| Formula | Space group | System | Theory | Result |
|---|---|---|---|---|
| face-centered cubic platinum | - | (110) slab, thickness t = 9.7 Å | PBEsol | density of states N(E) averaged over approximately E_F ± 0.2 eV 1.785 states/eV per atom |
| Ga₃AlP₄ | I4̄2m | - | PBEsol | atomic volume 20 A^3/atom |